## Zn at the Σ19 (116)[1-10] symmetric tilt grain boundary in bcc Mo, substituting for Mo, 3.27 solute atoms per nm²
r2SCAN results
remark: the solute changed the boundary's structure
shortest Zn-Mo distance: 2.57 Å
Bader charge of the Zn solute: -0.45 e
expansion normal to the boundary, relative to the clean one: -0.25 Å